Computed values

Within LDA, the Mg_Sb defect (3-fold site) in diantimony trisulfide (Sb₂S₃) (space group C2/m) (sublattice concentration 1/12) (remark: doubtful: it includes the strain energy of another functional's geometry) is found to have a substitution energy of -1.51 eV.

Ge substituting for Si (6-fold site) in NbReSi (space group P31m) (1 in 9) was studied in PET-MAD-S 1.6 (machine-learned potential), where its substitution energy equals 0.91 eV.

Within PBEsol, the Zn_Co defect (6-fold site) in hafnium cobalt germanide (Hf₄Co₇Ge₆) (space group Im3̄m) (sublattice concentration 1/14) is found to have a substitution energy of 1.98 eV.

Pd substituting for Ni in TiNiCu (space group I4mm) (1 in 9) was studied in LDA, where its substitution energy equals -0.18 eV.

The P_S defect (next to 1 Mo and 2 Ti) in titanium molybdenum tantalum sulfide (TiMo₂TaS₈) (space group Pmm2) (sublattice concentration 1/32) was studied in PBE+D3(BJ), where its substitution energy equals 1.53 eV.

The P_Te defect in magnesium telluride (MgTe) (space group Cmc2₁) ((101̄0)-oriented, in-plane biaxial strain of +1.5%, 1 of 16 sites doped) was studied in PBE, where its substitution energy equals 2.12 eV.

Within PBE+D3(BJ), Sn substituting for Bi in BiAl3O6 (space group R3) (1 in 4) (remark: doubtful: it includes the strain energy of another functional's geometry) is found to have a substitution energy of 0.09 eV.

Within PBEsol, Bi substituting for Ge in Cu2GeSe3 (space group Cm) (1 in 5) (remark: doubtful: it includes the strain energy of another functional's geometry) is found to have a substitution energy of 0.45 eV.